At the r2SCAN+rVV10 level, potassium erbium chloride (K₃ErCl₆) in P2₁/c shows a distance between the nearest erbium and chlorine atoms of 2.57 Å and a distance between the nearest potassium and chlorine atoms of 2.96 Å. According to r2SCAN+rVV10, strontium disulfide in Immm has a smallest sulfur–sulfur separation d_min of 2.11 Å and a distance between the nearest strontium and sulfur atoms of 3.05 Å. According to r²SCAN, CsCl-type LiHg in Pm-3m has a distance between the nearest lithium and mercury atoms of 2.86 Å. According to r²SCAN, potassium lithium mercury fluoride (K₃LiHg₂F₉) in P3̄m1 has a distance between the nearest lithium and fluorine atoms of 2.02 Å, a distance between the nearest mercury and fluorine atoms of 2.17 Å and a distance between the nearest potassium and fluorine atoms of 2.91 Å. According to r²SCAN, La₅Ru₂Au intermetallic in I4/mcm has a distance between the nearest lanthanum and ruthenium atoms of 2.85 Å and a distance between the nearest lanthanum and gold atoms of 3.38 Å. At the r2SCAN+rVV10 level, barium indium telluride (Ba₃In₂Te₆) in C2/c shows a distance between the nearest indium and tellurium atoms of 2.74 Å and a distance between the nearest barium and tellurium atoms of 3.48 Å. According to r²SCAN, Mg₃In₄Sn intermetallic in C2/m has a smallest indium–indium separation d_min of 3.14 Å, a distance between the nearest magnesium and indium atoms of 3.16 Å and a distance between the nearest magnesium and tin atoms of 3.18 Å. According to r²SCAN, Ca₂LaNi₂ intermetallic in C2/c has a smallest nickel–nickel separation d_min of 2.40 Å, a distance between the nearest lanthanum and nickel atoms of 2.84 Å and a distance between the nearest calcium and nickel atoms of 2.87 Å.